Ga on an interstitial site at the Shockley partial with a 30° angle between Burgers vector and dislocation line in cubic silicon (Si) (Fd-3m) (Burgers vector 1/6⟨112⟩, line along ⟨110⟩, glide plane (111), core structure: glide set, with its core atoms paired along the line, one defect per 15.4 Å of line) was studied in DFT (r2SCAN), where its d_min(Ga–X) in bulk, X = any neighboring atom, charge state +1 equals 2.48 Å and its Löwdin atomic charge on Ga in the bulk (q = +1) equals -0.04 e. Within DFT (r2SCAN), an extra Ga atom in amorphous HfO2 (charge +3, mean over cells' lowest sites) (remark: this method missed its lab check; a learned potential made the glass) is found to have a nearest-neighbor distance of Ga of 1.85 Å.